Q: What does HSE give for monoclinic LaSeS [Cm] (remark: doubtful: it includes the strain energy of another functional's geometry)?
A: The energy of mixing from LaSe2 and LaS2 in the Immm structure is 17.42 meV/atom.